[r2SCAN meta-GGA] TlHfS₂Cl in P2₁/m, uniaxial [010] strain of -1.5%: unit cell dimension a = 8.464 angstrom, b-axis lattice constant = 3.643 angstrom, c-axis lattice parameter = 8.890 angstrom, mass density = 6.057 g/cm3, avg. NN distance r_NN = 2.630 angstrom, shortest S–neighbor distance in the first coordination shell = 2.497 angstrom